Computed values

[PBE+D3(BJ)] SrCaF4 [P4/mmm], (101) surface, 6.5 Å film: electron affinity χ = 1.2 eV